Calculated properties

We ran r2SCAN+U on Fe1 Mn2 Na2 O12 P3 (C2, No. 5) and found that its Mn 3d electron count per atom (filled states) is 5.2, its VBM-referenced center of mass of the occupied Mn 3d partial DOS is -2.53 eV, its Fe 3d electron count per atom (filled states) is 5.6, its VBM-referenced center of mass of the occupied Fe 3d partial DOS is -7.42 eV, its P 3p electron count per atom (filled states) is 1.0 and its VBM-referenced center of mass of the occupied P 3p partial DOS is -6.67 eV.
We ran r2SCAN+rVV10 on Bi3 Br4 Gd1 O4 (P4mm, No. 99) and found that its Bi 6p electron count per atom (filled states) is 1.4, its VBM-referenced center of mass of the occupied Bi 6p partial DOS is -3.61 eV, its O 2p electron count per atom (filled states) is 4.9, its VBM-referenced center of mass of the occupied O 2p partial DOS is -2.78 eV, its Br 4p electron count per atom (filled states) is 5.4 and its VBM-referenced center of mass of the occupied Br 4p partial DOS is -1.55 eV.